Computed values

| formula | case | functional | remark | core-level O 1s binding-energy shift (relative to its element's mean in the defect-free film) [eV] |
|---|---|---|---|---|
| amorphous InGaZnO4 with a low mass density of 5.53 g cm⁻³ | O atom (of a hydroxyl; neighbours Ga at 1.88 Å (which has 4 O), In at 2.18 Å (5 O); H at 0.988 Å; 0.99 Å from the defect) at interstitial H (charge +1; as a hydroxyl; nearest metals Ga at 2.3 Å, In at 2.8 Å, In at 2.9 Å, In at 3.2 Å and In at 3.3 Å) | r²SCAN ΔSCF | a learned potential made the glass; without the cell's charged background, about 0.2 eV higher per unit of positive charge | 1.34 |